r²SCAN run on tetragonal HfNb5Ta4 (#123), (101) slab, film 6.4 angstroms in thickness finished: average distance from each atom to its closest neighbor = 2.705 angstrom, height difference between the highest and lowest nuclei in the film = 5.496 angstrom, shortest interatomic distance = 2.558 angstrom
r2SCAN+D3(BJ) run on trigonal IrLaO6Sb (#149), neutral O-site vacancy, 27-atom simulation cell finished: average DOS within approximately ±0.4 eV of the Fermi level = 0.250 states/eV per atom, near-EF spin polarization = -59.70 %, cell spin magnetic moment = 3 Bohr magnetons, largest local spin magnetic moment μ_spin = 0.567 Bohr magnetons
HSE run on tetragonal Co5Ga2Mn (#139), (100) slab, film 8.0 angstroms in thickness (remark: doubtful: it includes the strain energy of another functional's geometry) finished: surface energy = 1.54 J m-2
SOGGA11 run on hexagonal BiC2GeHf4 (#187), neutral N in an interstitial position, 32-atom simulation cell finished: average DOS within approximately ±0.4 eV of the Fermi level = 0.370 states/eV per atom